First-principles data

At the transition-state theory on PBEsol with r2SCAN+rVV10's prefactor level, an isolated Cu adatom on Cu(110) biaxially compressed by 1.5% (remark: not checked against measurements) shows a single-path hopping rate in the second most favourable direction at 25 °C of 3.8e-10 s⁻¹, a single-path hopping rate in the second most favourable direction at 100 °C of 1e-05 s⁻¹, a single-path hopping rate in the second most favourable direction at 250 °C of 1.1 s⁻¹ and a single-path hopping rate in the second most favourable direction at 400 °C of 700 s⁻¹.